{"compound": "ZnCd3Te4", "space_group": "P1", "method": "hybrid DFT (HSE06)", "remark": "doubtful: it includes the strain energy of another functional's geometry", "alloy formation enthalpy from the I4/m parent compounds ZnTe and CdTe [meV atom⁻¹]": 6.467}